First-principles data

Within DFT (r2SCAN), a (110) slab of cubic AlW3 in #223 (half a plane of Al termination above W) is found to have a tensile surface stress averaged over directions of 3.8 N/m.
Interstitial H in Lu2WO6 in P212121 was studied in r2SCAN with HSE06 band edges, where its transition level above valence band (+1/0) equals 4.02 eV, its transition level below conduction band (+1/0) equals 0.95 eV, its transition level above valence band (0/-1) equals 4.42 eV and its transition level below conduction band (0/-1) equals 0.54 eV.
Within DFT (r2SCAN), F_i migration in zinc-blende AsGa (q = -1) (remark: not checked against measurements) is found to have a migration barrier (in all three dimensions) of 1.05 eV.
Within DFT (r2SCAN), a Mg–Si defect pair (Mg_Ga–Si_Ga) in α-GaN is found to have a lowest energy found relative to the nearest pair (charge 0, 4.5 Å apart) of 0.22 eV.
Within r2SCAN+rVV10, a (011) slab of monoclinic Ba2P2Si in #14 (Ba termination above BaP, from the bulk band edges) is found to have an electron affinity of 1.6 eV.
Within DFT (r2SCAN), a (111) slab of pyrite-type F2Pd (3 F termination above F, from the bulk band edges) is found to have an ionization potential of 6.8 eV.
F on the O site in trigonal CsO8Se2Y in #164 (Wyckoff position 2d (1/3, 2/3, 0.09)) was studied in hybrid DFT (HSE06) (remark: The perfect crystal gains by a distortion that a defect or a carrier set off in another calculation, so it is probably unstable at 0 K, and these numbers are for the undistorted form), where its transition level above valence band (+1/-1) equals 2.99 eV and its transition level below conduction band (+1/-1) equals 3.17 eV.
Within r2SCAN+rVV10, a (011) slab of orthorhombic InScSe3Zn in #63 (Zn termination above 2 Se) is found to have an outer atoms move out from slab middle (Zn) of -0.26 Å.
Within r2SCAN with HSE06 band edges, interstitial Li in 4H-SiC in P63mc (in the growth that favours it most) is found to have a formation energy with Fermi level in mid gap of 1.43 eV.
Within r2SCAN+rVV10, monoclinic CrPSe3 in #11 is found to have a magnetisation of 0.31 T.
Within r2SCAN with HSE06 band edges, Li on Mg's site in β-MgMoO4 in C2/m (site 4g at 0 0.18 0) is found to have an emission width at 300 K (electron capture at charge 0) of 0.77 eV.
Within hybrid DFT (HSE06), O on the P site in monoclinic CuP3Si2 in #9 (site at 0.12 0.08 0.37, multiplicity 4, Wyckoff letter a) is found to have a transition level above valence band (+1/0) of 0.95 eV and a transition level below conduction band (+1/0) of 0.03 eV.
Within r2SCAN+rVV10, a random alloy of Ge0.733In0.267Te in Fm-3m (remark: The cell didn't keep the structure that is given, since the atoms of one kind of site moved 0.13 Å together, so its values are those of a distorted form) is found to have a formation energy of -0.1 eV per atom.
Within DFT (r2SCAN), the (10-1) surface of M'-YTaO4 in P2/c (ending in O over O and YTa) is found to have a theoretical gap at face of 3.98 eV.
Interstitial O in monoclinic ZrO2 in P21/c was studied in r2SCAN with HSE06 band edges, where its unpaired electrons (charge +2) equals 0.00, its unpaired electrons (charge +1) equals 1, its unpaired electrons (charge 0) equals 0.00 and its unpaired electrons (charge -2) equals 0.00.
A Zn–vacancy defect pair (Zn_Ga–V_Ga) in cubic GaP was studied in hybrid DFT (HSE06) (remark: Zn_Ga–v_Ga can rearrange into a lower defect), where its net spin moment (charge -3) equals 1 μB and its net spin moment (charge -4) equals 0 μB.
A (111) slab of lacunar spinel GaS8V4 in #216 (V termination above 3 S and, on the other side, Ga termination above S) was studied in DFT (r2SCAN), where its mean surface energy equals 0.69 J/m² and its mean tensile surface stress averaged over directions equals -0.6 N/m.
An O vacancy in monoclinic LiO2Pr in #14 (site multiplicity 4, Wyckoff letter e, coordinates 0.07 0.63 0.8) was studied in hybrid DFT (HSE06) (remark: 4f levels left out), where its transition level above valence band (+2/+1) equals 2.91 eV, its transition level below conduction band (+2/+1) equals 2.05 eV, its transition level above valence band (+1/0) equals 3.73 eV, its transition level below conduction band (+1/0) equals 1.23 eV, its transition level above valence band (0/-1) equals 4.63 eV and its transition level below conduction band (0/-1) equals 0.33 eV.
Within DD-RSH-CAM, an O vacancy in monoclinic Bi2O9Se3 in #14 (site multiplicity 4, Wyckoff letter e, coordinates 0.06 0.05 0.43) (remark: further charges may be stable) is found to have a transition level above valence band (+2/+1) of 1.89 eV, a transition level below conduction band (+2/+1) of 3.97 eV, a transition level above valence band (+1/0) of 3.07 eV and a transition level below conduction band (+1/0) of 2.79 eV.
A Sr–Sr defect pair (Sr_Hf–Sr_Hf) in monoclinic HfO4Zr in #7 (alloy in an ordered configuration) was studied in hybrid DFT (HSE06) (remark: the host may rearrange around Sr_Hf–Sr_Hf(+1); a lower state of Sr_Hf–Sr_Hf(+1) may be missing; shallow levels aren't counted), where its highest stable charge equals 1 e.
Within r2SCAN with HSE06 band edges, Rh on the Ti site in rutile (O2Ti) (remark: further charges may be stable) is found to have an emission width at 300 K (electron capture at charge 0) of 0.50 eV.
A (101) slab of orthorhombic Gd5La3O12 in #24 (O termination above GdO, La2O2, GdO, O and GdO and, on the other side, LaO2 termination above Gd2O2) was studied in DFT (r2SCAN), where its mean surface energy equals 1.05 J/m², its filled surface states above valence top equals 0.22 eV, its empty surface states below conduction bottom equals 0.58 eV and its mean tensile surface stress averaged over directions equals 0.4 N/m.
Within DFT (r2SCAN), the (100) surface of SrLaPd4 in F-43m (ending in half a plane of La over 2 Pd) is found to have a tensile surface stress averaged over directions of 1.1 N/m.
A random alloy of ZnMgPN3 in Cmc21 was studied in DFT (r2SCAN), where its volume equals 11 Å³ per atom.
Within DFT (r2SCAN), a neutral S vacancy in rhombohedral Na3O3SV in #161 (at the S-rich extreme) is found to have a unrelaxed formation energy of 3.95 eV and a change of net moment of 0.0 μB.
F on the O site in trigonal Cd7MgO8 in #156 (Wyckoff position 1b at (1/3, 2/3, 0.89)) was studied in hybrid DFT (HSE06), where its transition level above valence band (+1/0) equals 1.44 eV and its transition level below conduction band (+1/0) equals 0.02 eV.
A (001) slab of tetragonal Bi2BrHoO4 in #123 (half a plane of Br termination above Bi) was studied in DFT (r2SCAN), where its outer atoms move out from slab middle (Br) equals -0.27 Å.
Mg on the La site in monoclinic AgLa3O6 in #10 (Wyckoff position 2n (0.39, 0.5, 0.23), in equilibrium with the host's decomposition products) was studied in r2SCAN with HSE06 band edges, where its formation energy with Fermi level in mid gap equals 2.25 eV.
Within r2SCAN+rVV10, a (201) slab of orthorhombic Ag3S2Se2V in #35 (V termination above 2 S, from the bulk band edges) is found to have an electron affinity of 4.2 eV.
Within DFT (r2SCAN), the (100) surface of Sc2CrC3 in Pbam (ending in Sc (out of ScC) over Cr, C, C (out of ScC), C, 2 Sc, C and ScC) is found to have a tensile surface stress averaged over directions of 1.0 N/m.
A (102) slab of tetragonal Al4EuIrSi2 in #123 (Al termination above Si) was studied in DFT (r2SCAN), where its surface energy equals 1.1 J/m².
Within DFT (r2SCAN), Na_i migration in β-N4Si3 in #176 (q = +1) is found to have a migration barrier (along [0 0 1]) of 0.01 eV.